* loss of C2H5* from Zn(C2H5)* to leave Zn* on the Ni(111) facet: harmonic transition-state theory on rev-vdW-DF2 (remark: this method missed its lab check on barriers) log10 of the forward rate constant in s⁻¹ at 200 °C 4.8, log10 of the forward rate constant in s⁻¹ at 300 °C 6.1, log10 of the forward rate constant in s⁻¹ at 400 °C 7.0, log10(k_rev/s⁻¹) at 300 °C, per site at unit coverages 6.8